According to r2SCAN+rVV10 with HSE06 band edges, copper replacing beryllium (CuBe) in alpha-BeI2 has a (+1/0) donor level above the valence band of 0.28 eV, a (+1/0) donor level below the conduction band of 4.50 eV, a (0/-1) acceptor level above the valence band of 1.58 eV and a (0/-1) acceptor level below the conduction band of 3.20 eV.